First-principles data

We ran r2SCAN+rVV10//rev-vdW-DF2 on MoO2I adsorbed on the Mo(110) surface precovered with 10.7 × 10^14 O atoms/cm² (supercell area of 1.12 nm²) (remark: the same calculation in rev-vdW-DF2 missed its lab check on clean surfaces; the layer rearranges into a higher form than its reference, and a lower one may exist; the layer has a lower arrangement that the search missed) and found that its adsorption energy (negative values indicate binding) is -4.63 eV.
When dicobalt hexacarbonyl tert-butylacetylene adsorbed on bare cubic TaN(100), distorted (coverage 0.65 per nm², intact) is calculated with vdW-DF2 (remark: the same calculation in r2SCAN+rVV10 missed its lab check; partly dissociated, with a bond stretched by over 18%; the thin slab distorts; the surface is metastable, as it has a lower form), the E_ads (negative for stable adsorption) is -3.22 eV.
When Mo(NMe2)4 adsorbed on β-Si3N4(0001) with 6.0 NH2 and 6.0 NH per nm² (associative (non-dissociative) adsorption at 0.67 nm⁻²) is calculated with ωB97M-V//r2SCAN+rVV10 (remark: not checked against measurements), the E_ads (negative for stable adsorption) is -0.70 eV.
We ran rev-vdW-DF2//r2SCAN+rVV10 on HNMe2 adsorbed on hydroxylated monoclinic HfO2(001), with 7.6 bridging OH per nm² (associative (non-dissociative) adsorption at 0.95 nm⁻²) (remark: not checked against measurements) and found that its E_ads (negative for stable adsorption) is -1.00 eV.
When NH2 adsorbed on Si(111), with one Cl on each top Si atom (coverage 0.87 per nm², intact) is calculated with ωB97M-V//r2SCAN+rVV10 (remark: not checked against measurements; distant slab atoms move, so it may depend on the cell's size; at best metastable, as a reacted form is lower in r2SCAN+rVV10), the E_ads (negative for stable adsorption) is -1.23 eV.
We ran RPBE//rev-vdW-DF2 on CH3 adsorbed on Cu(111) (remark: the same calculation in rev-vdW-DF2 missed its lab check) and found that its adsorption energy (negative values indicate binding) is -1.05 eV and its formation energy w.r.t. CH4(g) + H2(g) is 1.32 eV.
When MeOH adsorbed on bare CoSi2(111), ending in a Si-Co-Si trilayer (associative (non-dissociative) adsorption at 0.91 nm⁻²) is calculated with r2SCAN+rVV10 (remark: not checked against measurements), the E_ads (negative for stable adsorption) is -0.79 eV.
When octafluorocyclobutane adsorbed on 4H-SiC(0001), with one H on each top Si atom (coverage 1.02 per nm², intact) is calculated with r2SCAN+rVV10 (remark: not checked against measurements), the E_ads (negative for stable adsorption) is -0.26 eV.
When SiMe3(NMe2) adsorbed on amorphous SiO2 with 4.1 Si-CH3 per nm² (associative (non-dissociative) adsorption at 0.69 nm⁻²) is calculated with rev-vdW-DF2//r2SCAN+rVV10 (remark: not checked against measurements; one small patch, and a learned potential made the glass), the E_ads (negative for stable adsorption) is -0.58 eV.
When acetic acid adsorbed on bare α-MoO3(010) (associative (non-dissociative) adsorption at 0.77 nm⁻²) is calculated with HSE06-D3//r2SCAN+rVV10, the E_ads (negative for stable adsorption) is -0.44 eV.
When SiH4/α-Al2O3(1-102) (clean surface) (associative (non-dissociative) adsorption at 0.82 nm⁻²) is calculated with RPBE-D3//r2SCAN+rVV10 (remark: not checked against measurements), the E_ads (negative for stable adsorption) is -0.62 eV.
When SiH3(NMe2) adsorbed on fluorinated anatase TiO2(101), with 5.2 terminal F and 5.2 bridging F per nm² (coverage 0.86 per nm², intact) is calculated with HSE06-D3//r2SCAN+rVV10 (remark: not checked against measurements; the program warned about an electronic state; the gap nearly closes, so it's sensitive to the cell and method), the E_ads (negative for stable adsorption) is -0.45 eV.
When one more PF3 adsorbate on an Ir(111) slab preloaded with 2.9 PF3 per nm² (supercell area of 1.03 nm²) is calculated with rev-vdW-DF2 (remark: this method missed its lab check on clean surfaces), the adsorption energy (negative values indicate binding) is -2.07 eV and the change in adsorption energy relative to the clean surface (positive = weaker binding) is -0.11 eV.
When Zn(C2H5)(hfac) on Rh(111) (hfac: hexafluoroacetylacetonate) is calculated with optB88-vdW//rev-vdW-DF2 (remark: the same calculation in rev-vdW-DF2 missed its lab check), the adsorption energy (negative values indicate binding) is -2.66 eV and the formation energy relative to Zn(s), CH4(g), H2O(g), HF(g) and H2(g) is 8.29 eV.
We ran vdW-DF2 on Hacac (enol) on bare RuO2(110) (associative (non-dissociative) adsorption at 0.85 nm⁻²) (remark: the same calculation in r2SCAN+rVV10 missed its lab check; at best metastable, as a reacted form is lower in r2SCAN+rVV10) and found that its E_ads (negative for stable adsorption) is -1.21 eV.
We ran r2SCAN+rVV10 on Si2Cl6 adsorbed on bare InP(110) (coverage 0.68 per nm², intact) (remark: this method missed its lab check; at best metastable, as a reacted form is lower in r2SCAN+rVV10) and found that its E_ads (negative for stable adsorption) is -1.14 eV.
When ZnEt2 adsorbed on a free monolayer of WSe2 (associative (non-dissociative) adsorption at 0.66 nm⁻²) is calculated with HSE06-D3//r2SCAN+rVV10 (remark: not checked against measurements), the E_ads (negative for stable adsorption) is -0.79 eV.
When NH3 adsorbed on Co(0001) precovered with 1 ML H in fcc hollows (associative (non-dissociative) adsorption at 1.19 nm⁻²) is calculated with vdW-DF2 (remark: not checked against measurements), the E_ads (negative for stable adsorption) is -0.15 eV.
When HfCp2Cl2 adsorbed on TiN(111), with a full layer of O in the places of the next N, and H on one O in three (coverage 1.08 per nm², intact) is calculated with vdW-DF2 (remark: not checked against measurements; an idealized termination), the E_ads (negative for stable adsorption) is -0.92 eV.
We ran r2SCAN+rVV10 on HBr on the bare aluminum (111) surface (associative (non-dissociative) adsorption at 0.91 nm⁻²) (remark: this method missed its lab check; at best metastable, as a reacted form is lower in r2SCAN+rVV10) and found that its E_ads (negative for stable adsorption) is -0.23 eV.
We ran ωB97M-V//r2SCAN+rVV10 on adsorption structure of ZnCl2 on bare, non-hydroxylated β-Ga2O3(010) (associative (non-dissociative) adsorption at 0.73 nm⁻²) (remark: not checked against measurements; the surface is metastable, as it has a lower form; at best metastable, as a reacted form is lower in r2SCAN+rVV10) and found that its E_ads (negative for stable adsorption) is -3.01 eV.
When adsorbed HI on the Si-terminated (011) facet of IrSi (axes chosen so that b < a < c) is calculated with optB88-vdW//rev-vdW-DF2 (remark: the same calculation in rev-vdW-DF2 missed its lab check; some starts fell apart, so it may be short-lived), the adsorption energy (negative values indicate binding) is -0.44 eV.
When SiMe3(NHSiMe3) adsorbed on a free sheet of graphene (associative (non-dissociative) adsorption at 0.77 nm⁻²) is calculated with rev-vdW-DF2//r2SCAN+rVV10 (remark: not checked against measurements), the E_ads (negative for stable adsorption) is -0.52 eV.
When SiMe3(NHSiMe3) adsorbed on bare MgO(100) (associative (non-dissociative) adsorption at 0.71 nm⁻²) is calculated with r2SCAN+rVV10 (remark: not checked against measurements), the E_ads (negative for stable adsorption) is -0.73 eV.